- CsCl-type PbLi(110), slab thickness = 12.4 Å: DFT-r2SCAN vacuum work function 3.71 eV
- WMoTe4 (Pmn21), sheet, 2 layers: PBE+D3(BJ) vacuum work function 4.43 eV
- VHfN2(001) (Pmmn, no. 59), slab thickness = 10.2 Å: DFT-PBE vacuum work function 3.64 eV
- NiFeAs4(11-20) (R-3m, no. 166), slab thickness = 4.1 Å: DFT-PBEsol (remark: doubtful) vacuum work function 4.79 eV
- In8CuAu(010) (C222, no. 21), slab thickness = 17.9 Å: DFT (LDA) vacuum work function 3.99 eV
- PtAu (P-6m2), (11-20) surface, 9.7 Å film: WC vacuum work function 5.25 eV
- θ-TaN(11-20), slab thickness = 7.3 Å: rev-vdW-DF2 vacuum work function 4.65 eV [experiment: TaN (phase not stated): work function 4.3 eV (film, approximate, gate metal)]
- Ru, slab cut parallel to the (0001) plane, ca. 11 Å thick, outermost ruthenium exchanged for platinum: optB88-vdW vacuum work function 5.77 eV
- ThNi2P2 (P4/nmm), (100) surface, 4.1 Å film: DFT-PBEsol vacuum work function 4.08 eV
- CaSb2(100) (Cmcm, no. 63), slab thickness = 11.4 Å: DFT-r2SCAN vacuum work function 3.77 eV
- MnP-type CrP(001), slab thickness = 8.8 Å: DFT (LDA) (remark: doubtful) vacuum work function 5.05 eV
- C, free-standing 2D crystal: DFT-HSE06 (remark: doubtful) vacuum work function 4.28 eV
- PbAg(110) (Pm-3m, no. 221), slab thickness = 7.8 Å: DFT-r2SCAN vacuum work function 4.14 eV
- MoZrSi(110) (Fmmm, no. 69), slab thickness = 4.4 Å: DFT-PBE vacuum work function 3.75 eV
- WP(110) (I41md, no. 109), slab thickness = 3.4 Å: DFT-PBEsol vacuum work function 4.57 eV
- NbTaC2(11-20) (R-3m, no. 166), slab thickness = 4.7 Å: DFT-PBE vacuum work function 4.10 eV
- Al2CuMg, slab cut parallel to the (001) plane, ca. 14 Å thick, outermost aluminum exchanged for cadmium: DFT-PBEsol vacuum work function 4.08 eV
- PNbS4 (I-4), (100) surface, 14.1 Å film: DFT-r2SCAN (remark: doubtful: the cells may differ in a second way, such as a distortion that only some of them made, so their differences needn't come from the stated change) vacuum work function 5.66 eV
- Ge3C(11-20) (R3m, no. 160), slab thickness = 5.4 Å: DFT-r2SCAN vacuum work function 4.76 eV
- CsCl-type AlPd(110), slab thickness = 10.8 Å: DFT-PBEsol vacuum work function 4.84 eV
- orthorhombic RuB2(100), slab thickness = 14.2 Å: DFT-PBE vacuum work function 5.04 eV
- CrPbO4(010) (Cmmm, no. 65), slab thickness = 10.1 Å: DFT-PBEsol vacuum work function 5.78 eV
- Ni2PAs(11-20) (P-6m2, no. 187), slab thickness = 3.5 Å: DFT-PBEsol vacuum work function 4.81 eV
- TiWO4(100) (I-4m2, no. 119), slab thickness = 7.8 Å: DFT (LDA) vacuum work function 4.26 eV
- Ta4SeS (P4mm), (110) surface, 4.7 Å film: DFT-PBEsol vacuum work function 4.08 eV
- MnMgGe(001) (P4/nmm, no. 129), slab thickness = 6.4 Å: DFT-PBEsol vacuum work function 3.56 eV
- PdNi4 (R-3m), (10-11) surface, 6.6 Å film: DFT-PBEsol vacuum work function 4.91 eV
- MoW2Ta2(010) (Cm, no. 8), slab thickness = 9.0 Å: DFT-r2SCAN vacuum work function 4.74 eV
- VInO3(001) (Pnma, no. 62), slab thickness = 10.4 Å: DFT-PBEsol vacuum work function 3.93 eV
- L11 CuNi(10-10), slab thickness = 3.6 Å: optB88-vdW vacuum work function 4.95 eV
- BiIn2(11-20) (P63/mmc, no. 194), slab thickness = 8.1 Å: PW91 vacuum work function 3.65 eV
- Cu2STe (P4mm, no. 99), free-standing 2D crystal, 2-layer: PBE+D3(BJ) (remark: doubtful) vacuum work function 6.09 eV